Calculated properties

[r2SCAN] non-crystalline SiO2-TiO2 (molar ratio 95:5) (remark: a learned potential made the glass): formation energy per atom = -2.934 eV atom⁻¹
[r2SCAN] non-crystalline Al2O3–La2O3–SiO2–Ta2O5 (34.8 mol% Al2O3, 30.9 mol% La2O3, 28.3 mol% SiO2, 6 mol% Ta2O5) (remark: a learned potential made the glass): formation energy per atom = -3.328 eV atom⁻¹
[r2SCAN] non-crystalline Si0.595Al0.405O1.31N0.33 (remark: a learned potential made the glass): formation energy per atom = -2.54 eV atom⁻¹
[r2SCAN+D3] non-crystalline As54Te46 (at.%) (remark: a learned potential made the glass): formation energy per atom = 0.111 eV atom⁻¹
[r2SCAN+D3] non-crystalline Ge15S85 (at.%) (remark: a learned potential made the glass): formation energy per atom = -0.0877 eV atom⁻¹
[r2SCAN] non-crystalline La0.5Si0.37Ta0.13O1.32N0.33 (remark: a learned potential made the glass): formation energy per atom = -2.943 eV atom⁻¹
[r2SCAN] non-crystalline SiO2–Al2O3 (88.9 mol% SiO2, 11.1 mol% Al2O3) (remark: a learned potential made the glass): formation energy per atom = -2.929 eV atom⁻¹
[r2SCAN+D3] non-crystalline Ga15Ge34As11S40 (at.%) (remark: a learned potential made the glass): formation energy per atom = -0.241 eV atom⁻¹
[r2SCAN+D3] non-crystalline Ge24As18S58 (at.%) (remark: a learned potential made the glass): formation energy per atom = -0.193 eV atom⁻¹
[r2SCAN+D3] non-crystalline Ge18Si6Te30.4Se45.6 (at.%) (remark: a learned potential made the glass): formation energy per atom = -0.120 eV atom⁻¹
[r2SCAN+D3] non-crystalline Ge21.5As24S54.5 (at.%) (remark: a learned potential made the glass): formation energy per atom = -0.170 eV atom⁻¹
[r2SCAN+D3] non-crystalline Ge25As20S55 (at.%) (remark: a learned potential made the glass): formation energy per atom = -0.178 eV atom⁻¹
[r2SCAN] non-crystalline SiO2–Al2O3–La2O3–SrO (63.6 mol% SiO2, 15.6 mol% Al2O3, 14.3 mol% La2O3, 6.5 mol% SrO) (remark: a learned potential made the glass): formation energy per atom = -3.191 eV atom⁻¹
[r2SCAN+D3] non-crystalline Ge35S65 (at.%) (remark: a learned potential made the glass): formation energy per atom = -0.274 eV atom⁻¹
[r2SCAN] non-crystalline Al2O3–MgO–TiO2 (42.9 mol% Al2O3, 48.6 mol% MgO, 8.6 mol% TiO2) (remark: a learned potential made the glass): formation energy per atom = -3.03 eV atom⁻¹
[r2SCAN+D3] non-crystalline Ga10Ge11.5Sb24Se19.6S34.9 (at.%) (remark: a learned potential made the glass): formation energy per atom = -0.298 eV atom⁻¹
[r2SCAN+D3] non-crystalline Ga10Ge11.5As24S54.5 (at.%) (remark: a learned potential made the glass): formation energy per atom = -0.257 eV atom⁻¹
[r2SCAN+D3] non-crystalline Ge11.5As24Te64.5 (at.%) (remark: a learned potential made the glass): formation energy per atom = 0.0914 eV atom⁻¹
[r2SCAN+D3] non-crystalline Ge36As19Te6.3Se38.7 (at.%) (remark: a learned potential made the glass): formation energy per atom = -0.0599 eV atom⁻¹
[r2SCAN+D3] non-crystalline Ga15Ge29Se56 (at.%) (remark: a learned potential made the glass): formation energy per atom = -0.317 eV atom⁻¹
[r2SCAN+D3] non-crystalline Ge15As25S60 (at.%) (remark: a learned potential made the glass): formation energy per atom = -0.165 eV atom⁻¹
[r2SCAN] non-crystalline Al2O3–SiO2–Y2O3–TiO2 (30.3 mol% Al2O3, 41.2 mol% SiO2, 19.5 mol% Y2O3, 9 mol% TiO2) (remark: a learned potential made the glass): formation energy per atom = -3.246 eV atom⁻¹
[r2SCAN] amorphous Al40.5Si33.5Mg26 oxide (remark: a learned potential made the glass): formation energy per atom = -2.997 eV atom⁻¹
[r2SCAN] non-crystalline Al2O3–Y2O3–SiO2 (31.3 mol% Al2O3, 23.2 mol% Y2O3, 45.6 mol% SiO2) (remark: a learned potential made the glass): formation energy per atom = -3.272 eV atom⁻¹
[r2SCAN] amorphous Y36Si28Al22Ta14 oxide (remark: a learned potential made the glass): formation energy per atom = -3.294 eV atom⁻¹